{"compound": "a-SiO2 with 2.1 OSiMe3/nm² and 2.1 OH/nm²", "system": "C atom (in C2H4O; bonded to 3 H and C) of reacted MeCHO (turned into C3H7O (with CH3 from the slab, on Si)), coverage 0.69 per nm²", "method": "PBEsol ΔSCF on r²SCAN+rVV10 geometries", "remark": "not checked against measurements; one small patch, and a learned potential made the glass; the surface is metastable, as it has a lower form; other products may be lower", "core-level C 1s binding-energy shift (relative to C bonded to 3 H and C in gaseous MeCHO) [eV]": -1.74}
{"compound": "amorphous HfO2 surface with F at an areal density of 6.7 atoms/nm²", "system": "C atom (bonded to 3 H and C; 0.6 Å above the adsorbate-free surface's top heavy atom; one of 2 alike) of intact adsorbed AlEt3, coverage 0.84 per nm²", "method": "HSE06 ΔSCF on r²SCAN+rVV10 geometries", "remark": "not checked against measurements; one small patch, and a learned potential made the glass; the surface is metastable, as it has a lower form", "C 1s binding energy shift relative to C bonded to 3 H and C in gas-phase AlEt3 [eV]": -0.47}